Calculated properties

Calculations on an O atom (bonded to 1 In and 3 Zn; 3.76 Å from the defect) at an O vacancy (charge 0; the missing O was bonded to 1 In, 1 Ga and 2 Zn; nearest metals In at 1.5 Å, Ga at 1.8 Å, Zn at 2.2 Å, Zn at 2.7 Å and Ga at 3.5 Å) in amorphous InGaZnO4 cooled from the melt at 3 K/ps with r2SCAN meta-GGA (remark: such values missed their lab check; a learned potential made the glass; includes a lasting rearrangement of the glass; the sign means little, as η is near 1) yield a nuclear quadrupole coupling constant C_Q of ¹⁷O of 1.98 MHz and a quadrupole asymmetry parameter η of 0.92.

Calculations on an O atom (bonded to 2 In and 1 Ga; 2.99 Å from the defect) at interstitial H (charge -1; as a hydroxyl; nearest metals Ga at 2.4 Å, Ga at 2.5 Å, Ga at 2.5 Å, Ga at 2.7 Å and In at 3.3 Å) in amorphous In-Ga-Zn-O (In:Ga:Zn = 1:3:2) with LAK on r²SCAN geometries (remark: such values missed their lab check; a learned potential made the glass; it may ionize in a larger cell; metals trap two of the electrons, and in HSE06 such forms are almost never as stable as charge +1; the sign means little, as η is near 1) yield a nuclear quadrupole coupling constant C_Q of ¹⁷O of 4.61 MHz.